DFT results

[r2SCAN+rVV10] indium(III) phosphide, Rh replacing In: distance from the Rh atom to its nearest neighbour, P (charge +2) = 2.29 Å, displacement of the Rh atom from the lattice site (charge +2) = 0.07 Å, distance from the Rh atom to its nearest neighbour, P (charge +1) = 2.30 Å, displacement of the Rh atom from the lattice site (charge +1) = 0.02 Å